Compound	System	Functional	Remark	Result
methylated amorphous SiO2 with 2.8 × 10¹⁴ Si-CH3/cm² and 1.4 × 10¹⁴ OH/cm² (SiOCH model)	Hf(NO3)4 adsorbed, 1.45 nm² supercell, gas pressure 10 Pa	transition-state theory on r2SCAN+rVV10	not checked against measurements; one patch of a glass that a learned potential made; the slab may have a lower form	log10 of the equilibrium fractional coverage of the molecular (non-dissociated) precursor state at 250 °C, ignoring its reactions -5.9
pristine W(110)	Mo(C6H6)2 adsorbed on a full inhibitor layer of bis(dimethylamino)dimethylsilane (bound by SiMe2(NMe2)2 → SiC4H12N* + C2H6N*; 1.3 per nm²), 1.48 nm² supercell, gas pressure 10 Pa	transition-state theory on rev-vdW-DF2//r2SCAN+rVV10	not checked against measurements; a structure isn't fully relaxed; with estimated vibrations	log10 of the equilibrium fractional coverage of the molecular (non-dissociated) precursor state at 250 °C, ignoring its reactions -8.5
amorphous Si3N4 film surface with NH2 and NH site densities of 4.3 and 4.3 nm⁻², respectively	MoO2Cl2 adsorbed on a full inhibitor layer of butyltrihydroxysilane (bound by Si(nBu)(OH)3 + NH2* → SiC4H11O3* + NH3; 3.4 per nm²), 1.16 nm² supercell, gas pressure 10 Pa	transition-state theory on r2SCAN+rVV10	not checked against measurements; one patch of a glass that a learned potential made; the slab has a lower form; with estimated vibrations	log10 of the equilibrium fractional coverage of the molecular (non-dissociated) precursor state at 400 °C, ignoring its reactions -9.4
bare Ru(0001)	(1-ethyl-1,4-cyclohexadiene)(ethylbenzene)ruthenium adsorbed on a full inhibitor layer of butylphosphonic acid (bound by BuPO3H2 → PC4H10O3* + ½ H2; 5.7 per nm²), less one molecule per cell,, 1.57 nm² cell, gas at 10 Pa	transition-state theory on rev-vdW-DF2//r2SCAN+rVV10	not checked against measurements; the reference layer relaxed to a lower form; with estimated vibrations	log10 of the equilibrium fractional coverage of the molecular (non-dissociated) precursor state at 250 °C, ignoring its reactions -9.7
monoclinic ZrO2(-111), hydroxylated (4.5 bridging OH per nm²)	HfCl4 adsorbed on a full inhibitor layer of (dimethylamino)trimethylsilane (bound by SiMe3(NMe2) + H* → SiC3H9* + C2H7N; 3.0 per nm²), less one molecule per cell,, 1.33 nm² supercell, gas pressure 10 Pa	transition-state theory on rev-vdW-DF2//r2SCAN+rVV10	not checked against measurements; with estimated vibrations	log10 of the equilibrium fractional coverage of the molecular (non-dissociated) precursor state at 250 °C, ignoring its reactions 0.0
clean TiN (100) facet	tetrakis(dimethylamido)zirconium adsorbed on a full inhibitor layer of aniline (bound by aniline → C6H6N* + ½ H2; 4.5 per nm²), 1.78 nm² supercell, gas pressure 10 Pa	transition-state theory on optB88-vdW//r2SCAN+rVV10	not checked against measurements; its electronic state is in doubt; with estimated vibrations	log10 of the equilibrium fractional coverage of the molecular (non-dissociated) precursor state at 250 °C, ignoring its reactions -7.6
amorphous Al2O3 with 7.2 OH per nm²	tricarbonyl(trimethylenemethane)ruthenium adsorbed on a full inhibitor layer of bis(dimethylamino)dimethylsilane (bound by SiMe2(NMe2)2 + H* → SiC4H12N* + C2H7N; 1.8 per nm²), 1.11 nm² cell, gas at 10 Pa	transition-state theory on ωB97M-V//r2SCAN+rVV10	not checked against measurements; one patch of a glass that a learned potential made; the slab has a lower form; with estimated vibrations	log10 of the equilibrium fractional coverage of the molecular (non-dissociated) precursor state at 250 °C, ignoring its reactions -8.7
amorphous HfO2 surface with an OH density of 6.7 nm⁻²	chlorotrimethylsilane adsorbed, 1.19 nm² supercell, gas pressure 10 Pa	transition-state theory on HSE06-D3(BJ)//r2SCAN+rVV10	not checked against measurements; one patch of a glass that a learned potential made	log10 of the equilibrium fractional coverage of the molecular (non-dissociated) precursor state at 250 °C, ignoring its reactions -3.1